Calculated properties

formula; space group; theory; result
Ti2Al; No. 194; PBEsol; V/N 16.1 Å³/atom
Sc2N; P63mc; PET-MAD-S 1.6 (machine-learned potential); formation energy -1.43 eV/atom